hexagonal CdTe (+4.5% shear strain between [11-20] and [1-100]) was studied in AM05, where its E_strained − E_unstrained equals 3.042 meV/atom and its stress in shear equals 0.617 GPa. Within DFT-r2SCAN, orthorhombic In3AlAs2Sb2 [Pmm2] (+3% uniaxial strain along [010], other dimensions held) is found to have an E_strained − E_unstrained of 7.840 meV/atom and a uniaxial tensile stress (negative in compression) of 2.622 GPa. rock-salt SnSe [Fm-3m] (+1.2% uniaxial strain along [110]) was studied in BEEF-vdW, where its E_strained − E_unstrained equals 0.688 meV/atom and its uniaxial tensile stress (negative in compression) equals 0.652 GPa. gamma-Ge3N4 (+2% uniaxial strain along [001], other dimensions held) was studied in rMS-RPBEl, where its E_strained − E_unstrained equals 2.677 meV/atom and its uniaxial tensile stress (negative in compression) equals 5.978 GPa. Within DFT-r2SCAN, B20 RuGe [P213] (+2% uniaxial strain along [111]) is found to have an E_strained − E_unstrained of 5.069 meV/atom and a uniaxial tensile stress (negative in compression) of 5.753 GPa. AgF [P63/mmc] (-2.4% biaxial strain in the (0001) plane) was studied in DFT-r2SCAN, where its E_strained − E_unstrained equals 2.607 meV/atom and its ⟨σ∥⟩ (tension positive) equals -1.316 GPa. Within DFT-PBEsol, orthorhombic KNbO3 [Amm2] (-0.8% biaxial strain in the (010) plane) is found to have an E_strained − E_unstrained of 1.765 meV/atom and a ⟨σ∥⟩ (tension positive) of -2.784 GPa. Within DFT-PBEsol, cubic Tl3VSe4 [I-43m] (+4.5% biaxial strain in the (111) plane) is found to have an E_strained − E_unstrained of 9.497 meV/atom and a ⟨σ∥⟩ (tension positive) of 1.285 GPa. Within DFT-PBEsol, rhombohedral In7P2As3Sb2 [R3m] (-2.25% uniaxial strain along [1-100], other dimensions held) is found to have an E_strained − E_unstrained of 4.005 meV/atom and a uniaxial tensile stress (negative in compression) of -2.058 GPa. wurtzite MgTe [P63mc] (+3% shear strain between [11-20] and [1-100]) was studied in DFT-r2SCAN, where its E_strained − E_unstrained equals 1.227 meV/atom and its stress in shear equals 0.388 GPa. Within DFT-r2SCAN, double perovskite Sr2AlTaO6 [Fm-3m] (+2.4% uniaxial strain along [001]) is found to have an E_strained − E_unstrained of 4.968 meV/atom and a uniaxial tensile stress (negative in compression) of 5.402 GPa. Within PET-OMAD-S+D3(BJ) (machine-learned potential), monoclinic Mg2ZnCdSe4 [Cm] (+3% biaxial strain in the (010) plane) is found to have an E_strained − E_unstrained of 11.77 meV/atom and a ⟨σ∥⟩ (tension positive) of 2.546 GPa. Within PET-OMat-S (machine-learned potential), monoclinic SrAl2O4 [C2] (-1.5% biaxial strain in the (010) plane) is found to have an E_strained − E_unstrained of 3.055 meV/atom and a ⟨σ∥⟩ (tension positive) of -2.297 GPa. Within DFT (LDA), Pb2Cd2S3Se [R-3m] (+3.6% shear strain between [1-100] and [0001]) is found to have an E_strained − E_unstrained of 3.698 meV/atom and a stress in shear of 1.449 GPa. Zn2SiO4 [I-42m] (-0.5% uniaxial strain along [001]) was studied in LDA+U, where its E_strained − E_unstrained equals 0.056 meV/atom and its uniaxial tensile stress (negative in compression) equals -0.264 GPa. In2Ga2SSe3 [Pm] (-2% biaxial strain in the (001) plane) was studied in r2SCAN+D4, where its E_strained − E_unstrained equals 7.036 meV/atom and its ⟨σ∥⟩ (tension positive) equals -2.207 GPa. Within PET-OMat-S (machine-learned potential), orthorhombic WO3 [Pbcm] (-1.5% uniaxial strain along [100]) (remark: doubtful) is found to have an E_strained − E_unstrained of 6.047 meV/atom and a uniaxial tensile stress (negative in compression) of -8.570 GPa. Within DFT (LDA), InVO4 [Cmcm] (-1.6% uniaxial strain along [100]) is found to have an E_strained − E_unstrained of 1.530 meV/atom and a uniaxial tensile stress (negative in compression) of -2.286 GPa. tetragonal Ti2FeIr2PdAl2 [P-4m2] (+2% biaxial strain in the (001) plane) was studied in HSE12s (remark: doubtful), where its E_strained − E_unstrained equals 5.029 meV/atom and its ⟨σ∥⟩ (tension positive) equals 1.589 GPa. Mn2B2Si [Cmmm] (-0.8% biaxial strain in the (001) plane) was studied in PET-OMat-S (machine-learned potential), where its E_strained − E_unstrained equals 1.460 meV/atom and its ⟨σ∥⟩ (tension positive) equals -3.089 GPa. GaN (+2.25% shear strain between [11-20] and [1-100]) was studied in DFT (LDA), where its E_strained − E_unstrained equals 1.990 meV/atom and its stress in shear equals 2.569 GPa. triclinic TeSe3O [P1] (+2% biaxial strain in the (010) plane) was studied in r2SCAN+D3(BJ)-ATM, where its E_strained − E_unstrained equals 1.187 meV/atom and its ⟨σ∥⟩ (tension positive) equals 0.333 GPa. Within PET-OMat-S (machine-learned potential), tetragonal La3AuGa2 [P4/mmm] (-0.75% biaxial strain in the (001) plane) is found to have an E_strained − E_unstrained of 0.532 meV/atom and a ⟨σ∥⟩ (tension positive) of -0.434 GPa. YScIn2N4 [P2/m] (+2.4% biaxial strain in the (001) plane, other dimensions held) was studied in DFT-PBEsol, where its E_strained − E_unstrained equals 18.52 meV/atom and its ⟨σ∥⟩ (tension positive) equals 9.627 GPa. monoclinic BiSbAlS4Br [Cm] (-0.8% biaxial strain in the (001) plane) was studied in r2SCAN+D3(BJ), where its E_strained − E_unstrained equals 0.887 meV/atom and its ⟨σ∥⟩ (tension positive) equals -0.760 GPa. Within DFT (LDA), monoclinic MgCdZn2TeSe3 [Cm] (+2.25% shear strain between [010] and [001]) is found to have an E_strained − E_unstrained of 0.887 meV/atom and a stress in shear of 0.510 GPa. Within SevenNet-0 (machine-learned potential), monoclinic Rb2AuCuSe2 [C2/m] (-1% uniaxial strain along [001]) is found to have an E_strained − E_unstrained of 0.287 meV/atom and a uniaxial tensile stress (negative in compression) of -0.260 GPa. Na2SnGeCl6 [R3] (-1.5% uniaxial strain along [1-100]) was studied in DFT-PBEsol, where its E_strained − E_unstrained equals 0.208 meV/atom and its uniaxial tensile stress (negative in compression) equals -0.164 GPa. monoclinic B3PAsSb [Cm] (-0.8% uniaxial strain along [100]) was studied in DFT-r2SCAN, where its E_strained − E_unstrained equals 0.973 meV/atom and its uniaxial tensile stress (negative in compression) equals -2.654 GPa. Within DFT-PBEsol, tetragonal CuGa2AsS2 [I-4m2] (-1% uniaxial strain along [100]) is found to have an E_strained − E_unstrained of 0.681 meV/atom and a uniaxial tensile stress (negative in compression) of -1.109 GPa. Within DFT-PBEsol, Ruddlesden-Popper Ba2SnO4 (+3% shear strain between [001] and [100]) is found to have an E_strained − E_unstrained of 1.946 meV/atom and a stress in shear of 1.283 GPa. Within DFT-r2SCAN, In2BiSbS6 [Pmn21] (+0.75% biaxial strain in the (100) plane) is found to have an E_strained − E_unstrained of 0.451 meV/atom and a ⟨σ∥⟩ (tension positive) of 0.379 GPa.